Computed values

[ωB97M-V//ωB97X-D3(BJ)] gaseous GaH2(NMe2), name: (dimethylamido)dihydridogallium: vertical ionization energy = 8.30 eV
[ωB97M-V//ωB97X-D3(BJ)] gaseous TiMeCl3, name: trichloro(methyl)titanium (remark: not checked against measurements): vertical ionization energy = 10.90 eV, adiabatic ionization energy = 9.96 eV, vertical electron affinity = 1.88 eV, adiabatic electron affinity = 2.46 eV, anion vertical detachment energy = 2.90 eV